The band of the O-H stretch of OH bonded to Si (one mode per cell) at the reacting site after the step O-HfCl3* + H2 → O-HfHCl2* + HCl (earlier: HfCl4 binds at O-H and loses Cl as HCl) on α-cristobalite SiO2(101) surface with 4.9 single silanol groups per nm² (cell area 1.6 nm²) was studied in DFT-PBEsol (remark: the product may have lower forms), where its mean bond distance of the stretching bonds equals 0.990 Å.